| Formula | System | Theory | Remark | Result |
|---|---|---|---|---|
| one layer of AlS, isostructural with monolayer GaSe, placed on one polar layer of α-In<sub>2</sub>Se<sub>3</sub> | 2×2 on √3×√3 cells, rotated by 30°, the polar layer strained to fit, as the polar layer's dipole switches from away from GaSe-type AlS to toward it | rev-vdW-DF2 | not checked against measurements; sensitive to the choice of valence shells | energy difference per unit area (final minus initial) 0.58 meV Å⁻² |
| GaS/Ga<sub>2</sub>Te<sub>3</sub> heterobilayer with polar α-In<sub>2</sub>Se<sub>3</sub>-type Ga<sub>2</sub>Te<sub>3</sub> | 2×2 on √3×√3R30° cells, polar layer strained, change on switching the dipole from away from GaS to toward it | HSE06-D3(BJ) on r²SCAN+rVV10 geometries | not checked against measurements | energy difference per unit area (final minus initial) 0.74 meV Å⁻²; electrostatic potential step change, top minus bottom vacuum 1.729 V |